Computed values

ZnMg2N2 (100) in I4/mmm, No. 139, 4.7 Å thin film by HISS (remark: doubtful: it includes the strain energy of another functional's geometry) → surface energy γ 2.02 J/m²
BiSrNa in P-62m, No. 189 by GW (G₀W₀@PBE) → theoretical bandgap energy 0.72 eV
MgB2F8 in C2/m, No. 12, two-dimensional (2D) nanosheet, 2 ML by DFT-r2SCAN → theoretical direct band gap 9.139 eV
Pt4ScMgSi2 in Amm2, No. 38, Sc_Pt^0 center (site 1 of 2), simulation box of 24 atoms by DFT-r2SCAN → near-Fermi-level density of states (DOS, window half-width ≈ 0.4 eV) 0.362 states/eV per atom
La3NPBi (010) in P21/m, No. 11, 8.6 Å thin film by DFT-HSE06 → theoretical bandgap energy 0.96 eV
Ga7P2As2Sb3 in Cm, No. 8, V_Sb^0 center (site 1 of 3), vs. pure elements, 42 atoms/cell by BLYP (remark: doubtful: it includes the strain energy of another functional's geometry) → E_form 0.57 eV
Ni5V3 in Pbam, No. 55, neutral vanadium antisite on the Ni site (site 3 of 3), simulation box of 32 atoms by SG4 → near-Fermi-level density of states (DOS, window half-width ≈ 0.4 eV) 1.112 states/eV per atom
Zn2LiCu2Au4 in C2/m, No. 12 by DFT-r2SCAN → mass per unit volume 13.09 g cm⁻³, average nearest-neighbor distance 2.638 Å, lattice parameter along the a axis 11.94 Å, b lattice parameter 3.819 Å, lattice parameter c 6.160 Å, interaxial angle β in the conventional cell 108.0 degrees
Ga3Co4Mg (11-20) in R-3m, No. 166, 4.0 Å thin film by DFT-r2SCAN (remark: doubtful) → surface energy γ 1.38 J/m²
Cu5Ge in Cmmm, neutral Ge-on-Cu antisite (site 1 of 3), 36-atom cell, Ge-rich by AM05 (remark: doubtful: it includes the strain energy of another functional's geometry) → E_form 0.61 eV
B2 TiCo in Pm-3m by DFT-PBEsol → near-Fermi-level density of states (DOS, window half-width ≈ 0.4 eV) 1.130 states/eV per atom, electron spin polarization in an energy window around EF 13.30 %, largest single-site spin moment (m_max) 0.785 μB
YMnFeSi2 in I-4m2, (100) surface, 5.8 Å film by DFT-HSE06 → theoretical bandgap energy 0.00 eV
Sc4Al3N7 in Cm, neutral Sc vacancy (site 2 of 4), 42-atom cell, from the pure elements by DFT-PBEsol (remark: doubtful) → E_form 8.99 eV
Sn4CdSe5, (001) surface slab, around 15 Å thick, {100} surface in the parent cubic setting by DFT-r2SCAN → work function Φ 4.18 eV
Cu4AgU in F-43m, No. 216, Ta_U center, substituted fraction x = 1/4 by DFT-PBEsol (remark: not the ground state; doubtful) → near-Fermi-level density of states (DOS, window half-width ≈ 0.4 eV) 1.191 states/eV per atom, cell spin magnetic moment 4.852 μB, largest single-site spin moment (m_max) 1.633 μB
MnGa12 in Im-3 by DFT-r2SCAN (remark: doubtful) → arithmetic mean of the Voigt and Reuss shear moduli 20.96 GPa, Young's modulus E in the Hill approximation 55.97 GPa, elastic tensor component C11 84.94 GPa, elastic tensor component C12 42.50 GPa, elastic tensor component C44 20.79 GPa, Poisson's ratio from the Hill-averaged bulk and shear moduli 0.335